At the rev-vdW-DF2 level, solid Cr(C10H12O2)(CO)3 (C10H12O2 has SMILES CC1(c2ccccc2)OCCO1) (crystal of discrete molecules packed in P-1, 2 f.u. in the primitive cell) shows a mean Cr-C bond length of 2.091 Å, an intermolecular d_min(O···H) of 2.37 Å, an intermolecular d_min(C···H) of 2.65 Å, an intermolecular d_min(O···C) of 3.16 Å and an intermolecular d_min(Cr···O) of 4.10 Å.